Task: estimate the r²SCAN with a full core hole result for an O atom (neighbours Ga at 1.82 Å (which has 5 O), Ga at 1.89 Å (4 O), In at 2.09 Å (5 O)) in a-InGaZnO4 (low density, 5.24 g/cc) (quenched sample #7, defects: none, rearranged to lower energy, broadening: 1 eV, energy calibration: measured ZnO peak) (remark: not checked against measurements; a learned potential made the glass).
Answer: O K-edge σ_abs at peak 1 of 2 0.82 Mb and X-ray absorption cross-section σ at the 2nd of 2 O K-edge peaks 1.29 Mb

Task: estimate the r²SCAN with half a core hole result for an O atom (of a hydroxyl; neighbours Ga at 1.89 Å (which has 4 O), Zn at 2.01 Å (4 O), Zn at 2.25 Å (4 O); H at 1.011 Å; 1.01 Å from the defect) at interstitial H (charge +1; as a hydroxyl; nearest metals Ga at 2.3 Å, Zn at 2.4 Å, Zn at 2.5 Å, Ga at 2.7 Å and Ga at 2.8 Å) in Ga-Zn-O in the amorphous phase (Ga:Zn at. ratio 1:1) (broadened by 1 eV, energy scale aligned to the experimental peak of ZnO) (remark: not checked against measurements; a learned potential made the glass).
Answer: O K-edge XAS cross section at the maximum of the sole peak 1.68 Mb